Calculated properties

## α-cristobalite SiO₂(101) with 4.9 Q³ silanols/nm², O atom (in Cl2HHfO; bonded to H and Hf; accepting an H bond from O) of the adsorbed product of the step O-HfCl3* + H2O → O-HfCl2(OH)* + HCl (earlier: HfCl4 binds at O-H and loses Cl as HCl), surface coverage 0.61 nm⁻²
HSE06 ΔSCF on r2SCAN+rVV10 geometries results
remark: not checked against measurements; the product may have lower forms
E_B(O 1s) − E_B(O 1s of O bonded to 2 H in gas-phase H₂O): -1.86 eV